First-principles data

## VGe2 contact to InGaP2(110)
r²SCAN results
interface energy per unit area: 0.92 J/m^2

## film of tetragonal MoO2(101) on PbZrO3(011)
r2SCAN+rVV10 with HSE06 band edges results
remark: this method failed a lab check: a barrier's change between two metals on one substrate
Schottky barrier height for electrons: 0.27 eV
Schottky barrier height for holes: 3.27 eV

## CdGeAs2(110)/CuInSe2(110) junction
r2SCAN+rVV10 results
work of separation per unit interface area: 1.18 J/m^2
closest atomic contact across the interface: 2.36 Å
interface dipole Δ: -0.12 eV

## W_Ni substitutional defect at the interface between NiSi(001) and Si(001), areal density 1.12 × 10¹⁴ cm⁻²
HSE06 results
remark: a lone dopant may differ; an idealized interface; the same calculation in r2SCAN failed its lab check
ΦBn: 0.81 eV
ΦBp: 0.34 eV